First-principles data

Crystal & Symmetry & Case & Theory & Result \\
\hline
Ga2Al3PAs4 & Imm2 & (010) surface, 8.0 Å film & DFT (PBEsol) & ionization energy 5.27 eV \\
LiGdO$_2$(001) & Pnma & 7.9 Å film & r2SCAN meta-GGA & maximum atom-resolved spin moment 6.757 μ_B \\